Computed values

Q: What does PET-OMAD-S (machine-learned potential) give for PbGeP$_2$ (space group No. 122)?
A: The atomic volume is 23.5 Å³/atom.